Computed values

formula & symmetry & functional & ΔHf [eV/atom] \\
\hline
Ge2SnS2Se & P3m1, #156 & DFT-PBEsol & -0.3 \\
Mg2Sb2S4BrCl & Cm & DFT (LDA) & -1.1 \\